Calculated properties

We ran LDA on AlB2-type VB2 [P6/mmm] (-2% biaxial strain in the (0001) plane) and found that its density of states N(E) averaged over approximately E$_F$ ± 0.2 eV is 0.427 states/eV per atom and its ⟨v$_F$⟩ is 4.809 10⁵ m/s.
When hcp Ir [P63/mmc] (+3% biaxial strain in the (11-20) plane) is calculated with WC, the density of states N(E) averaged over approximately E$_F$ ± 0.2 eV is 1.308 states/eV per atom.
We ran GGA-PBEsol on Nb$_4$CN$_3$ [#65] (+4.5% [001]/[100] shear strain) and found that its density of states N(E) averaged over approximately E$_F$ ± 0.2 eV is 0.402 states/eV per atom.
When NbMoN$_2$ [#164] (under 10 GPa pressure) is calculated with LDA, the density of states N(E) averaged over approximately E$_F$ ± 0.2 eV is 0.339 states/eV per atom.